Compound & Case & Functional & Remark & Result \\
\hline
an O vacancy near the interface of HfO2/SiO2 on Si(001) (model 2) & 0.6 Å into the amorphous SiO2 from interface 3, the second interface of SiO2 with HfO2, at a site bonded to 1 Hf + 1 Si & HSE06 & one site in one model; one charge is only metastable; a nearby site is lower; a lower state of another sort isn't counted; this method missed its lab check & thermodynamic transition level ε(+2/+1) relative to the Si valence band maximum -0.01 eV; (+2/+1) charge transition level below the CBM of Si 1.14 eV; thermodynamic charge-state transition energy (+2/+1) measured from the valence band top of amorphous HfO₂ 2.74 eV; E_CBM(a-HfO₂) − ε(+2/+1) 2.82 eV; thermodynamic charge-state transition energy (+2/+1) measured from the valence band top of amorphous SiO₂ 3.59 eV; E_CBM(a-SiO₂) − ε(+2/+1) 3.89 eV \\
N on Si's site near the interface of nitrided SiO2 on Si(001) & in the silicon, 2.6 Å away from interface 1 & r2SCAN & one site in one model; includes a wider rearrangement of the stack; the same calculation in HSE06 missed its lab check & thermodynamic transition level ε(0/-1) relative to the Si valence band maximum 0.27 eV \\
interstitial oxygen near the interfaces of a Hf₀.₅Zr₀.₅O₂/SiO₂ bilayer dielectric on Si(001) & 1.5 Å into the amorphous SiO2 from interface 3, the second interface of SiO2 with Hf0.5Zr0.5O2, bonded to 1 O + 1 Si at charge 0, bonded to 2 Si at charge -2 & r2SCAN & one site in one model; one charge is only metastable; not converged with the cell's size; the same calculation in HSE06 missed its lab check & thermodynamic transition level ε(0/-1) relative to the Si valence band maximum -0.77 eV; thermodynamic transition level ε(0/-2) relative to the Si valence band maximum -1.10 eV; thermodynamic transition level ε(-1/-2) relative to the Si valence band maximum -1.44 eV \\
O interstitial near the Si(001) interface with Si₄O₅N₂ & 2.7 Å into amorphous Si₄O₅N₂ from interface 1, bonded to 1 N + 1 Si at charge 0 and to 2 Si at charge -2 & HSE06 & one site in one model; not converged with the cell's size; this method missed its lab check & thermodynamic transition level ε(0/-1) relative to the Si valence band maximum 0.43 eV; (0/-1) charge transition level below the CBM of Si 0.70 eV; thermodynamic charge-state transition energy (0/-1) measured from the valence band top of amorphous Si₄O₅N₂ 2.83 eV; E_CBM(a-Si₄O₅N₂) − ε(0/-1) 3.17 eV; thermodynamic transition level ε(-1/-2) relative to the Si valence band maximum 0.59 eV; (-1/-2) charge transition level below the CBM of Si 0.53 eV \\